Simulation summary

crystal	symmetry	system	method	remark	result
rhombohedral Sb2Te3	R-3m	Te on Sb's site	r2SCAN+rVV10 with HSE06 band edges	-	transition level above valence band (+1/-1) 0.10 eV; transition level below conduction band (+1/-1) 0.33 eV
Bi2Si3O9	P63/m	interstitial Si	HSE06	-	transition level above valence band (-1/-2) 4.79 eV; transition level below conduction band (-1/-2) 0.29 eV; transition level above valence band (-2/-3) 4.89 eV; transition level below conduction band (-2/-3) 0.20 eV
MgGeP2	I-42d	interstitial P	HSE06	-	transition level above valence band (+3/+1) 0.13 eV; transition level below conduction band (+3/+1) 1.98 eV; transition level above valence band (+1/0) 0.92 eV; transition level below conduction band (+1/0) 1.19 eV; transition level above valence band (0/-1) 1.12 eV; transition level below conduction band (0/-1) 0.99 eV
defect chalcopyrite ZnGa2S4	-	substitutional magnesium impurity at the gallium site, Wyckoff position 2b at (0, 0, 0.5)	r2SCAN with HSE06 band edges	further charges may be stable	transition level above valence band (0/-1) 0.70 eV; transition level below conduction band (0/-1) 2.84 eV